Simulation summary

BaLa₃Pd [#221]
functional: mBEEF
volume per atom: 40.9 Å³ per atom

V₆WMo [#123]
functional: DFT (r2SCAN)
intrinsic resistivity at 300 K: 17.0 μΩ·cm

TaNbTe₂ [#189]
functional: r2SCAN+SOC
ΔE_f: 0.01 eV atom⁻¹

AgCuSc₂S₄ [#121]
functional: PET-OMAD-S (machine-learned potential)
volume per atom: 21.6 Å³ per atom

CuSn₄ [#68], uniaxial strain ε = +1% along [010]
functional: DFT (r2SCAN)
volume per atom: 24.1 Å³ per atom

CaWO4 [P2/c], -1.6% biaxial strain in the (100) plane
functional: DFT-PBEsol
static dielectric constant ε_0: 15.3
lab value: unstrained CaWO4 (I41/a): static permittivity 10 (ceramic, microwave frequency, sintered 1150 C)

HfNbFe [Imma], on the lattice of TaNbFe
functional: PET-OMat-S (machine-learned potential)
remark: without LO-TO splitting
ω_max(Γ): 358 cm⁻¹

LuOF [#166]
functional: DFT (r2SCAN)
maximum phonon frequency at Γ (simulation cell): 585.9 cm⁻¹

In₂BNP₂ [#8], uniaxial strain ε = -0.75% along [001]
functional: AM05
D(E) averaged from about 0.2 eV below to about 0.2 eV above E_F: 0.045 states/eV per atom

CdTiSO₆ [#149]
functional: PET-OMAD-S+D3(BJ) (machine-learned potential)
volume per atom: 10.6 Å³ per atom

Mg₂Zn₃S₂SeTe₂ [#8]
functional: DFT (r2SCAN)
volumetric mass density: 4.268 g/cc
nearest-neighbor distance averaged over all atoms: 2.446 Å
unit cell dimension a: 13.77 Å
unit-cell parameter b: 4.139 Å
c: 10.08 Å
angle between the a and c axes of the conventional cell: 119.4 deg

La₄Sb₃As [#221]
functional: rev-vdW-DF2
computed band-gap energy: 0.00 eV